DFT results

compound; space group; system; functional; remark; result
reaction Mo(Cp)* → Mo* + (Cp)* on Mo(110); -; -; rev-vdW-DF2; -; "length of the breaking Mo-C bond in the transition state 3.27 angstrom; abs(ν_imag) at the TS, rigid slab 83 cm^-1; Bader charge on the adsorbate in the transition state (net) -1.09 e; zero-point energy correction to the forward activation energy 0.01 eV"
interstitial H in amorphous InGaZnO4; -; 168-atom sample no. 1; HSE06 (relaxed in HSE06); "a learned potential made the glass; not checked against measurements; the RPA puts such levels lower in energy"; "(+1/-1) transition level below the conduction band minimum (most stable site for each charge state, hydride only for charge -1) -0.77 eV; thermodynamic (+1/-1) level measured downwards from the conduction band minimum, with the site optimized separately for each charge state -0.44 eV"
the gas-phase dissociation SiCl2(NH2)2 → SiCl(NH2)2 + Cl; -; -; B2GP-PLYP-D3(BJ)//ωB97X-D3(BJ); not checked against measurements; BDE(0 K) 4.87 eV
amorphous Al₂O₃ film on amorphous InGaZnO₄; -; "O vacancy with added 2 F (charge 0; 5.6 Å into the amorphous Al2O3 from the interface; nearest its centre are F at 1.4 Å, Al at 1.7 Å and O at 1.9 Å) in a stack"; PBEsol on HSE06 geometries; "atoms' shifts narrowly missed their lab check; one small model of the interface"; "defect-induced O 1s XPS binding energy shift in the initial-state approximation for the one atom of the lower-valued of 2 types located 4.0 Å from the center of the defect -0.03 eV; defect-induced O 1s BE shift without final-state effects (one atom 4.0 Å from the defect center, higher signed value of the 2 site types there) 0.11 eV; defect-induced Al 2p XPS binding energy shift in the initial-state approximation for the one atom of the lower-valued of 2 types located 4.4 Å from the center of the defect 0.11 eV; defect-induced Al 2p BE shift without final-state effects (one atom 4.4 Å from the defect center, higher signed value of the 2 site types there) 0.30 eV; defect-induced O 1s core-level binding-energy shift without final-state effects, for an individual atom 4.5 Å from the defect centre 0.02 eV; defect-induced O 1s core-level binding-energy shift without final-state effects, for an individual atom 4.6 Å from the defect centre 0.06 eV"
4H-SiC; P63mc; Be on C's site, on the quasi-cubic site of C, net spin 1 μB at charge -1 and 0 μB at charge -2; HSE; "the same atoms are lower as another defect; from an extrapolated curve; such barriers missed their lab check, and real ones can be far lower"; classical activation energy for hole capture at charge -2, from the CC diagram 2.03 eV
Na adatom on free-standing 1H-WS₂ monolayer with a WS_3 vacancy cut from the upper face, one W removed with three of its S neighbours; -; -; rev-vdW-DF2 on r²SCAN+rVV10 geometries; not checked against measurements; "through-layer migration barrier for an atom landing on the upper face, relative to its landing site 1.69 eV; activation energy for passing through the sheet from below, starting from the landing site 1.70 eV"
BH⁻ + NH₃ channel of dissociative attachment to BH(NH₃) in the gas phase; -; -; B2GP-PLYP-D3(BJ)//ωB97X-D3(BJ); "not checked against measurements; a ground state's spin is unsure"; 0 K thermochemical limit for the reaction 0.51 eV
the gas-phase dissociation SiH2I2⁻ → SiHI2 + H⁻; -; -; ωB97M-V//ωB97X-D3(BJ); not checked against measurements; dissociation energy (T = 0 K) 4.07 eV
gaseous SiH3(OiPr); -; name: isopropoxysilane; ωB97M-V//ωB97X-D3(BJ); not checked against measurements; "vertical IE 10.25 eV; adiabatic IE 9.67 eV"
clean platinum (111) surface; -; "MoO2Cl2 adsorbed on a full inhibitor layer of aniline (bound by aniline → aniline*; 1.8 per nm²), supercell area of 1.67 nm²"; r²SCAN+rVV10; not checked against measurements; molecular adsorption energy, E(surface + molecule) − E(surface) − E(molecule) -1.49 eV
bare Rh(111); -; Cl atom (bonded to 3 Rh of the surface) of reacted SiCl4 (split into Cl3Si (on Rh) and Cl (on Rh)), coverage 1.01 per nm²; r²SCAN ΔSCF on r²SCAN+rVV10 geometries; "its lab check passed, but had no case like this; other products may be lower"; Cl 2p3/2 binding energy (referenced to the Fermi level, calibrated to one measured line) 198.63 eV
a-Si₃N₄ surface bearing 4.3 NH₂ groups and 4.3 NH groups per nm²; -; "reaction N-H* + Ru(EtCp)2 → N-Ru(EtCp)* + EtCpH (Ru(EtCp)2 = bis(ethylcyclopentadienyl)ruthenium) at a full inhibitor layer of butylamine (bound by BuNH2 → C4H11N*; 1.7 per nm²), supercell area of 1.16 nm²"; r²SCAN+rVV10; "an unconfirmed saddle; one patch of a glass that a learned potential made; the slab has a lower form"; "Bader partial charge on the reacting N atom in the transition-state structure -1.55 e; Bader partial charge on the reacting H atom in the transition-state structure 0.29 e; Bader partial charge on the reacting Ru atom in the transition-state structure 0.80 e; Bader partial charge on the reacting C atom in the transition-state structure -0.13 e"
monoclinic (P21/c) HfO2 with Zr on 50% of the cation sites; -; stress-free, one quasi-random Hf16Zr16O64 cell; HSE06 on r²SCAN+rVV10 geometries; -; computed electronic band gap (counting any defect levels) 5.4 eV
dissociation of adsorbed HCOOH into adsorbed CHOH and O on Ir(211); -; -; optB88-vdW//rev-vdW-DF2; not checked against measurements; reaction energy for separately adsorbed reactants and products -0.57 eV
the gas-phase ion-pair formation e⁻ + GaMe2I → GaMeI⁺ + CH3⁻ + e⁻; -; -; PBE0-D3(BJ)//ωB97X-D3(BJ); not checked against measurements; 0 K thermochemical limit for the reaction 9.82 eV
gas-phase dissociative electron attachment e⁻ + AcOMe → OAc⁻ + CH3; -; parent molecule: methyl acetate; CCSD(T)//ωB97X-D3(BJ); not checked against measurements; 0 K thermochemical limit for the reaction 0.48 eV